Calculated properties

HSE06 run on LaPtNiAl [R3m], Ni_Pt[0], 32-atom supercell, referenced to the pure elements (remark: doubtful: it includes the strain energy of another functional's geometry) finished: formation energy = 1.60 eV
r2SCAN run on In2BSb3 [I-4m2], Se_Sb (next to 2 B), 1 in every 15 substituted finished: c-axis length = 18.78 Å, ΔV_atom/V_atom = 0.490 %
LDA run on stannite-type Cu2HgSnTe4, W_Sn, 1 in every 4 substituted (remark: doubtful: the moment doesn't fit the electron count, so bands are partly filled on this k-mesh) finished: total spin moment ms of the cell = 0.521 μ_B, maximum site-projected spin moment = 0.337 μ_B
vdW-DF2 run on SrAl2S4 [Cccm] finished: computed maximum bandgap in the neighbourhood of the Fermi energy = 3.857 eV, computed ε(lowest unoccupied) − ε(highest occupied) = 3.857 eV
PET-OMat-S (machine-learned potential) run on Fe7Ni2 [P-3m1] finished: formation energy = 0.03 eV/atom
PBEsol run on Y3PtAu2In3 [P-62m], (10-10) slab, film thickness 13.3 Å finished: E_vac − EF = 3.59 eV
r2SCAN run on In3Se2 [R-3m] finished: lattice parameter a = 4.109 Å, c-axis length = 27.67 Å, ρ_calc = 6.185 g/cc, average nearest-neighbour interatomic distance = 2.883 Å, minimum nearest-neighbour distance = 2.827 Å
HSE06 run on Y2ScAg [P4/mmm], Ta_Sc, 1 in every 8 substituted finished: substitutional energy = 0.65 eV
r2SCAN run on hcp Sn [P63/mmc], (11-20) surface, 11.8 Å film (remark: doubtful) finished: density of electronic states g(E) within roughly 0.2 eV on either side of the Fermi level = 0.553 states/eV per atom
BEEF-vdW run on Cu2ZnSnS4 [I-4], Rh_Zn, 1 in every 4 substituted (remark: doubtful) finished: total spin moment ms of the cell = 0.110 μ_B, maximum site-projected spin moment = 0.061 μ_B
HISS run on HfRhSi, (100)-oriented film, ~13 Å thick, outermost Hf replaced by Ti finished: computed E_gap = 0.00 eV
HSE06 run on HCuTlSeO5 [P21/m], Pb_Tl, 1 in every 4 substituted (remark: not the ground state; doubtful) finished: computed maximum bandgap in the neighbourhood of the Fermi energy = 2.231 eV